PBEsol run on Ga4Al (C2/m) finished: mean distance from the Ga site to its 12 nearest neighbours = 2.907 Å